Calculated properties

formula; symmetry; functional; remark; polycrystalline transverse sound velocity [km s⁻¹]; θ_D from elastic constants [K]
CaLaZnTaO6; Cm; HISS+SOC; -; 3.016; 435.5
Sn2Si2CGe3; Amm2; LDA; -; 2.918; 352.9
RhPt2Zn; Cmmm; rev-vdW-DF2; -; 2.478; 337.5
SrAu2SiS3Se; P1; r2SCAN; -; 1.199; 137.8
Al4NP3; P3m1; PBEsol; -; 4.154; 530.0
Al2TaAsO8; Cmmm; PBEsol; -; 4.601; 713.8
ZrTa2Ru6In3; Cmmm; MACE-MPA-0 (machine-learned potential); -; 2.785; 362.2
Be3Cd2STe4; Cm; MACE-MPA-0 (machine-learned potential); -; 2.070; 233.4
NbMo3V8; P-4m2; PET-OMat-S (machine-learned potential); -; 3.061; 418.9
AuAlSeS; P2; SevenNet-0 (machine-learned potential); -; 1.923; 232.6
Ag4Zn2InGa; Cmmm; PET-MAD-S 1.6 (machine-learned potential); -; 1.162; 152.4
V10CoNi; C2/m; PBEsol; -; 2.995; 434.2
Th4SiGe3Se4; C2/m; PBEsol; -; 2.507; 291.1
LaSi3Ge2; Imm2; PET-OMAD-S (machine-learned potential); -; 3.009; 374.4
Mg2HgCd3S3Te3; P31m; PBEsol; -; 1.650; 180.5
Ge2Sn4SiC; Amm2; PBEsol; -; 2.177; 248.6
Cd2BrCl5; C2; PBEsol; -; 0.670; 68.70
IrCo4; R-3m; PBEsol; -; 3.230; 475.3
ReVB2; Amm2; HSE06; -; 4.485; 703.7
Cs2SrSn2Se3S; Cm; PET-MAD-S 1.6 (machine-learned potential); -; 1.457; 148.4
BaSb2O6; Pbam; N12; -; 3.452; 480.3
wurtzite-kesterite Ag2ZnSnS4; -; PBEsol; -; 1.957; 233.4
CoIrNi2Cu8; I4/mmm; SevenNet-l3i5 (machine-learned potential); -; 2.298; 337.8
AuFeI4; I-4; AM05; not the ground state; 0.872; 87.96